First-principles data

compound, symmetry, system, method, remark, E_surf [J m-2]
RbCuZrTe3, P21/m, (100) surface, r2SCAN+rVV10, -, 0.35
NaZn(SO4)F, No. 15, (100)-oriented surface, r2SCAN+U, -, 0.27
Ba2Zr3S8, C2/m, (31-2) surface, r2SCAN+rVV10, -, 0.52
rhodium telluride (Rh3Te8), No. 148, (10-11)-oriented surface, r2SCAN+rVV10, -, 0.78
molybdenum nickel phosphide (MoNiP8), No. 163, "(10-10)-oriented surface, spin-paired calculation", DFT (r2SCAN), -, 1.14
ordered AgInSe1.5S0.5, No. 5, (001)-oriented surface, r2SCAN+rVV10, -, 0.49
Ag2CuSbS4, I-42m, (213) surface, r2SCAN+rVV10, -, 0.50
B2 iron monosilicide, -, "(110)-oriented surface, spin-paired calculation", DFT (r2SCAN), -, 1.86
Cu2VO3(AsO4), No. 8, (110)-oriented surface, r2SCAN+U+rVV10, may be polar, 0.71
lanthanum rhodium oxide, No. 62, (100)-oriented surface, DFT (r2SCAN), -, 1.51
ordered Cd0.5Zn0.5GeSb2, No. 82, (100)-oriented surface, DFT (r2SCAN), -, 0.49
potassium indium selenide (KInSe2), No. 122, (211)-oriented surface, r2SCAN+rVV10, -, 0.49